Calculations on SrS3 in Aea2, No. 41 ((001) in-plane biaxial strain of +2.4%) with SevenNet-l3i5 (machine-learned potential) (remark: doubtful: it relaxed to a cell whose proportions differ from the given one's by over 8%) yield an energy relative to the unstrained cell of 4.080 meV/atom and a mean in-plane stress, positive in tension of 1.047 GPa.

With PET-OMat-S (machine-learned potential), we obtain for Mo5Ge3 in I4/mcm, No. 140 (uniaxial strain ε = -0.75% along [110]) an energy relative to the unstrained cell of 0.764 meV/atom and a uniaxial stress, positive in tension of -2.173 GPa.

With r2SCAN+D3(BJ), we obtain for p-chloranil (C6Cl4O2) ((001) in-plane biaxial strain of +3%) an energy relative to the unstrained cell of 1.146 meV/atom and a mean in-plane stress, positive in tension of 0.335 GPa.

Calculations on LaAu6Si2 in P4/mmm, No. 123 (under biaxial strain of +1.6% in the (001) plane, other dimensions fixed) with CHGNet 0.3.0 (machine-learned potential) yield an energy relative to the unstrained cell of 5.875 meV/atom and a mean in-plane stress, positive in tension of 2.875 GPa.

Calculations on MgTiF6 in P-31c, No. 163 (uniaxial strain ε = -3% along [0001]) with PET-MAD-S 1.6 (machine-learned potential) yield an energy relative to the unstrained cell of 3.416 meV/atom and a uniaxial stress, positive in tension of -2.965 GPa.

Calculations on SrB2PbO6 in R-3 (+1.5% biaxial strain in the (0001) plane) with MACE-MPA-0 (machine-learned potential) yield an energy relative to the unstrained cell of 3.457 meV/atom and a mean in-plane stress, positive in tension of 2.791 GPa.

With PBEsol, we obtain for In3AlP2Sb2 in Amm2 (+2% uniaxial strain along [100]) an energy relative to the unstrained cell of 2.409 meV/atom and a uniaxial stress, positive in tension of 1.357 GPa.

Calculations on Ti2Fe2Ir2SnAl in P-4m2, No. 115 (uniaxial strain ε = -3% along [110]) with PBEsol (remark: doubtful) yield an energy relative to the unstrained cell of 8.890 meV/atom.

With optPBE-vdW, we obtain for Sn4SiCGe4 in P1, No. 1 (under biaxial strain of +1% in the (001) plane, other dimensions fixed) an energy relative to the unstrained cell of 1.957 meV/atom and a mean in-plane stress, positive in tension of 1.323 GPa.

With PBEsol, we obtain for La2Sn2O7 in Fd-3m, No. 227 (uniaxial strain ε = +1.5% along [110]) an energy relative to the unstrained cell of 1.961 meV/atom and a uniaxial stress, positive in tension of 3.120 GPa.

With SevenNet-0 (machine-learned potential), we obtain for Ta2VFe3 in R-3m, No. 166 (under biaxial strain of +4.5% in the (0001) plane, other dimensions fixed) an energy relative to the unstrained cell of 57.56 meV/atom and a mean in-plane stress, positive in tension of 13.92 GPa.

Calculations on antiperovskite FeCo3N (uniaxial strain ε = +2.4% along [110]) with LDA yield an energy relative to the unstrained cell of 4.840 meV/atom and a uniaxial stress, positive in tension of 6.688 GPa.